Computed values

Q: What does PW91 give for MgHfB4 (#47)?
A: The density of states N(E) averaged over approximately EF ± 0.4 eV is 0.215 states/eV per atom.

Task: estimate the GGA-PBEsol result for an Ir substitutional on Ru in RuO2 (#136) (1 in 8).
Answer: density of states N(E) averaged over approximately EF ± 0.4 eV 0.595 states/eV per atom

Task: estimate the GGA-PBE result for a Sn substitutional on Ti (next to 2 C and 4 N) in Ti5CN4 (#87) (1 in 15).
Answer: density of states N(E) averaged over approximately EF ± 0.4 eV 0.386 states/eV per atom

Task: estimate the r²SCAN result for Cu substituting for Si (next to 3 Co, 6 Si and 1 Ti) in TiCoNiSi6 (P3m1) (1 in 24).
Answer: density of states N(E) averaged over approximately EF ± 0.4 eV 0.306 states/eV per atom

Task: estimate the rSCAN result for a neutral Ru-on-Sn antisite in Ru2CoSn (#225) (32-atom cell).
Answer: density of states N(E) averaged over approximately EF ± 0.4 eV 0.878 states/eV per atom, near-EF spin polarization -26.55 %, M_tot per cell 27.12 μ_B and maximum atom-resolved spin moment 2.290 μ_B

Task: estimate the GGA-PBEsol result for a P substitutional on C (next to 6 Hf) in Hf2Ta3C5 (#12) (1 in 15).
Answer: density of states N(E) averaged over approximately EF ± 0.4 eV 0.266 states/eV per atom

Q: What does PBE+D3(BJ) give for P substituting for S (site 1 of 4) in TaMo3S8 (Pmm2) (1 in 16)?
A: The density of states N(E) averaged over approximately EF ± 0.4 eV is 0.297 states/eV per atom.

Q: What does GGA-PBEsol give for Ti2SiGe (#12)?
A: The density of states N(E) averaged over approximately EF ± 0.4 eV is 0.633 states/eV per atom.